Crystal & Case & Functional & Result \\
\hline
zinc blende AlN with Zn on 4.17% of the cation sites and V on 2.08% of the cation sites & stress-free, one quasi-random Al45Zn2VN48 cell & r²SCAN+rVV10 & mean q$_B$(Al) 2.49 e; mean q$_B$(V) 2.00 e; mean q$_B$(Zn) 1.07 e; mean q$_B$(N) -2.42 e \\
lutetium-doped wurtzite AlN (33.3% of cation sites) & (0001) film at -2% biaxial strain, one quasi-random Al32Lu16N48 cell & r²SCAN+rVV10 & mean q$_B$(Al) 2.49 e; mean q$_B$(Lu) 1.91 e; mean q$_B$(N) -2.30 e \\
polar orthorhombic (Pca21) Hf0.5Zr0.5O2 with Al on 12.5% of the cation sites and W on 6.25% of the cation sites & stress-free, one quasi-random Hf13Zr13Al4W2O64 cell & r²SCAN+rVV10 & mean q$_B$(Al) 2.60 e; mean q$_B$(Hf) 2.73 e; mean q$_B$(Zr) 2.69 e; mean q$_B$(W) 3.12 e; mean q$_B$(O) -1.36 e \\
gadolinium-doped wurtzite AlN (8.33% of cation sites) & (0001) film at -3% biaxial strain, one quasi-random Al44Gd4N48 cell & r²SCAN+rVV10 & mean q$_B$(Al) 2.50 e; mean q$_B$(Gd) 1.84 e; mean q$_B$(N) -2.44 e \\
Ge-doped layered hexagonal Al$_{0.75}$Sc$_{0.25}$N with charge-compensating cation vacancies (Ge on 18.8%, vacancies on 6.25% of cation sites), layers held flat & stress-free, one quasi-random Al24Sc12Ge9N48 cell & r²SCAN+rVV10 & mean q$_B$(Al) 2.51 e; mean q$_B$(Ge) 2.10 e; mean q$_B$(Sc) 1.90 e; mean q$_B$(N) -2.12 e \\
hexagonal wurtzite Al$_{0.75}$Sc$_{0.25}$N having Zn on 12.5% of its cation sites and compensating vacancies on 4.17% of its N sites & stress-free, one quasi-random Al30Sc12Zn6N46 cell & r²SCAN+rVV10 & mean q$_B$(Al) 2.49 e; mean q$_B$(Zn) 1.03 e; mean q$_B$(Sc) 1.88 e; mean q$_B$(N) -2.25 e \\
yttrium-doped wurtzite AlN (25% of cation sites) & stress-free, one quasi-random Al36Y12N48 cell & r²SCAN+rVV10 & mean q$_B$(Al) 2.49 e; mean q$_B$(Y) 1.97 e; mean q$_B$(N) -2.36 e \\
rock-salt AlN co-doped with 12.5 at.% Zn and 12.5 at.% Zr (cation basis) & stress-free, one quasi-random Al36Zn6Zr6N48 cell & r²SCAN+rVV10 & mean q$_B$(Al) 2.53 e; mean q$_B$(Zr) 2.37 e; mean q$_B$(Zn) 1.18 e; mean q$_B$(N) -2.34 e \\
magnesium- and tantalum-codoped wurtzite AlN, with 16.7% and 8.33% of cation sites occupied, respectively & (0001) film at +1% biaxial strain, one quasi-random Al36Mg8Ta4N48 cell & r²SCAN+rVV10 & mean q$_B$(Al) 2.50 e; mean q$_B$(Mg) 1.70 e; mean q$_B$(Ta) 2.51 e; mean q$_B$(N) -2.36 e \\
wurtzite AlN with Sr on 8.33% of the cation sites and Zr on 8.33% of the cation sites & stress-free, one quasi-random Al40Sr4Zr4N48 cell & r²SCAN+rVV10 & mean q$_B$(Al) 2.49 e; mean q$_B$(Sr) 1.42 e; mean q$_B$(Zr) 2.30 e; mean q$_B$(N) -2.38 e \\
gallium-doped wurtzite Al$_{0.67}$Sc$_{0.33}$N (8.33% of cation sites) & (0001) film at -3% biaxial strain, one quasi-random Al28Sc16Ga4N48 cell & r²SCAN+rVV10 & mean q$_B$(Al) 2.50 e; mean q$_B$(Sc) 1.87 e; mean q$_B$(Ga) 1.64 e; mean q$_B$(N) -2.21 e \\
scandium-doped wurtzite AlN (27.1% of cation sites) & (0001) film at 0% biaxial strain, one quasi-random Al35Sc13N48 cell & r²SCAN+rVV10 & mean q$_B$(Al) 2.50 e; mean q$_B$(Sc) 1.88 e; mean q$_B$(N) -2.33 e \\